{"formula": "tetragonal Mg2Zn3SeS4", "sg": "I-4m2", "case": "Co-on-Mg substitution (Co_Mg)", "xc": "r2SCAN with HSE06 band edges", "remark": "further charges may be stable", "(0/+) thermodynamic transition level above the valence band edge [eV]": 0.42, "(0/+) thermodynamic transition level below the conduction band edge [eV]": 3.11, "(-/0) thermodynamic transition level above the valence band edge [eV]": 3.04, "(-/0) thermodynamic transition level below the conduction band edge [eV]": 0.49}
{"formula": "orthorhombic MgCuP", "sg": "Pnma", "case": "Mg antisite on the Cu site (Mg_Cu)", "xc": "r2SCAN with HSE06 band edges", "remark": "further charges may be stable", "(0/+) thermodynamic transition level above the valence band edge [eV]": 0.48, "(0/+) thermodynamic transition level below the conduction band edge [eV]": 0.01}
{"formula": "Sm2CoScO6", "sg": "P21/c", "case": "Mg on Sm's site", "xc": "DFT-HSE06", "remark": "further charges may be stable; 4f levels left out", "(-/0) thermodynamic transition level above the valence band edge [eV]": 1.00, "(-/0) thermodynamic transition level below the conduction band edge [eV]": 3.31}
{"formula": "orthorhombic In4As3P", "sg": "Pmm2", "case": "H at an interstitial site (H_i)", "xc": "DD-RSH-CAM", "(0/+) thermodynamic transition level above the valence band edge [eV]": 0.70, "(0/+) thermodynamic transition level below the conduction band edge [eV]": 0.00}
{"formula": "tetragonal Ba2MgSi2O7", "case": "N-on-O substitution (N_O), Wyckoff site 2c, atomic coordinates 0, 0.5, 0.86", "xc": "DD-RSH-CAM", "(0/+) thermodynamic transition level above the valence band edge [eV]": 2.41, "(0/+) thermodynamic transition level below the conduction band edge [eV]": 6.13, "(-/0) thermodynamic transition level above the valence band edge [eV]": 4.33, "(-/0) thermodynamic transition level below the conduction band edge [eV]": 4.21}
{"formula": "fluorite CaF2", "case": "vacancy-Na pair (V_Ca–Na_Ca)", "xc": "DFT-r2SCAN", "remark": "the host may rearrange around Na_Ca–v_Ca(-1)", "(2-/-) thermodynamic transition level above the valence band edge [eV]": 1.29}
{"formula": "chalcopyrite CuBSe2", "sg": "I-42d", "case": "Br-on-Se substitution (Br_Se)", "xc": "r2SCAN with HSE06 band edges", "(0/+) thermodynamic transition level above the valence band edge [eV]": 1.21, "(0/+) thermodynamic transition level below the conduction band edge [eV]": 1.19, "(-/0) thermodynamic transition level above the valence band edge [eV]": 1.81, "(-/0) thermodynamic transition level below the conduction band edge [eV]": 0.58}
{"formula": "rhombohedral BiScO3", "sg": "R3c", "case": "vacancy on the O sublattice (V_O)", "xc": "DFT-HSE06", "remark": "further charges may be stable", "(0/2+) thermodynamic transition level above the valence band edge [eV]": 2.67, "(0/2+) thermodynamic transition level below the conduction band edge [eV]": 1.62, "(2-/0) thermodynamic transition level above the valence band edge [eV]": 3.35, "(2-/0) thermodynamic transition level below the conduction band edge [eV]": 0.94}